{"compound": "PbBi2O4", "space_group": "C2/m, No. 12", "method": "PBEsol+D3(BJ)", "remark": "doubtful", "electron band mass [m_e]": 0.58}
{"compound": "C4H10Se", "space_group": "P2_1, No. 4", "system": "at p = 2 GPa", "method": "optB88-vdW", "electron band mass [m_e]": 1.10}
{"compound": "CaMg2P2", "space_group": "I4/mmm, No. 139", "method": "LMBJ", "remark": "doubtful", "electron band mass [m_e]": 0.33}
{"compound": "NaClF", "space_group": "I4/mmm, No. 139", "system": "(110) in-plane biaxial strain of +1.6%, no out-of-plane cell relaxation", "method": "PBEsol", "electron band mass [m_e]": 0.91}
{"compound": "Ca3WO6", "space_group": "P21/c", "system": "+1.5% biaxial strain in the (100) plane, other dimensions held", "method": "r2SCAN", "electron band mass [m_e]": 1.18}
{"compound": "RbLiCuAs", "space_group": "P21/m", "system": "+1% biaxial strain in the (001) plane", "method": "PBEsol", "electron band mass [m_e]": 0.29}
{"compound": "C13H6F3I2N", "space_group": "P2_12_12_1, No. 19", "system": "at p = 2 GPa", "method": "r2SCAN+D3(BJ)", "electron band mass [m_e]": 3.57}
{"compound": "Cs4BiAsO5", "space_group": "Cm", "method": "AM05", "electron band mass [m_e]": 1.37}